{"formula": "Cl7Ga4", "sg": "R-3m", "xc": "PET-OMAD-S (machine-learned potential)", "formation energy from the elements [eV/atom]": -0.9}
{"formula": "Mo3Ti", "sg": "Fm-3m", "xc": "PBE", "formation energy from the elements [eV/atom]": -0.1}
{"formula": "Nb2W3", "sg": "Fmmm", "xc": "PBE", "formation energy from the elements [eV/atom]": -0.1}
{"formula": "N5Nb2Ti2Zr", "sg": "R3m", "xc": "PBEsol", "formation energy from the elements [eV/atom]": -1.6}